| formula | symmetry | method | calculated bandgap energy [eV] |
|---|---|---|---|
| CoCuAl2 | P4/mmm | vdW-DF-cx | 0.00 |